DFT results

PBEsol run on TiNbO4 [Cmmm] (remark: doubtful: it includes the strain energy of another functional's geometry) finished: formation energy = -2.82 eV/atom
PBE run on 2H-barium manganese trioxide [P6_3/mmc] (remark: not the ground state) finished: formation energy = -2.27 eV/atom
rev-vdW-DF2 run on Cu2OF2 [C2/m] finished: formation energy = -1.19 eV/atom
SevenNet-0 (machine-learned potential) run on B2NAs [P3m1] (remark: doubtful: it relaxed to a cell whose proportions differ from the given one's by over 8%) finished: formation energy = -0.01 eV/atom
PBEsol run on Ni4GeSi3 [R3] finished: formation energy = -0.42 eV/atom
PBEsol run on Mn3Fe3Sn2N2 [P-4m2] (remark: doubtful: it includes the strain energy of another functional's geometry) finished: formation energy = -0.22 eV/atom
PW91 run on ScCuF4 [R-3m] (remark: doubtful: it includes the strain energy of another functional's geometry) finished: formation energy = -2.82 eV/atom
PBEsol run on H2PbMoO6 [R-3] (remark: doubtful: it includes the strain energy of another functional's geometry) finished: formation energy = -1.14 eV/atom
PET-MAD-S 1.6 (machine-learned potential) run on Ag3Al4 [Amm2] finished: formation energy = 0.06 eV/atom
PBEsol run on MnSnTa2O8 [C2/m] finished: formation energy = -2.15 eV/atom
r2SCAN run on Ni2CuSn [Amm2] finished: formation energy = -0.07 eV/atom
PET-OMat-S (machine-learned potential) run on Ru2Co [Fmmm] finished: formation energy = 0.45 eV/atom
PBE run on Mg2WGeO6 [R3] finished: formation energy = -2.12 eV/atom
LAK run on In3NP2 [P3m1] (remark: doubtful: it includes the strain energy of another functional's geometry) finished: formation energy = -0.20 eV/atom
PBEsol run on Ba2Cu3As2O2 [I4/mmm] finished: formation energy = -1.08 eV/atom
vdW-DF-cx run on PbCdSnH2 [P3m1] finished: formation energy = 0.24 eV/atom
PBE run on BaCaYBiO6 [F-43m] finished: formation energy = -2.31 eV/atom
r2SCAN run on Pb6SeTe5 [P2/m] finished: formation energy = -0.53 eV/atom
PBE run on PdNi2ZnSb4 [P2/m] finished: formation energy = -0.24 eV/atom
PBE run on Pt7Sb [Fm-3m] finished: formation energy = -0.09 eV/atom
AM05 run on PbZrTa2Se8 [Cm] (remark: doubtful: it includes the strain energy of another functional's geometry) finished: formation energy = -0.61 eV/atom
PBE run on Co7P5Sb2 [Cmc2_1] finished: formation energy = -0.40 eV/atom
r2SCAN run on WTi2VS8 [Cmm2] finished: formation energy = -1.02 eV/atom
MACE-MPA-0 (machine-learned potential) run on Hf3Nb2Cr3N8 [Pm] finished: formation energy = -1.06 eV/atom
PBEsol run on WCrP2Cl2 [P-6m2] (remark: doubtful: it includes the strain energy of another functional's geometry) finished: formation energy = -0.03 eV/atom
PBE run on NaPdSi2 [Cmcm] finished: formation energy = -0.22 eV/atom
PBE run on yttrium monoaluminate [R-3c] (remark: doubtful: it includes the strain energy of another functional's geometry) finished: formation energy = -3.32 eV/atom; vs measured: YAlO3 (perovskite, Pnma): formation enthalpy = -1813.4 kJ/mol (298 K)
r2SCAN run on AlBAs2 [C2/m] (remark: doubtful: it includes the strain energy of another functional's geometry) finished: formation energy = -0.07 eV/atom
SevenNet-l3i5 (machine-learned potential) run on ZrHf3N4 [R-3m] finished: formation energy = -1.78 eV/atom
SevenNet-l3i5 (machine-learned potential) run on FeTaS4 [Cmmm] finished: formation energy = -0.55 eV/atom
PET-MAD-S 1.6 (machine-learned potential) run on In4Br7 [R-3m] finished: formation energy = -1.01 eV/atom
PBE+D3(BJ) run on Al2SeS [R3m] finished: formation energy = -0.78 eV/atom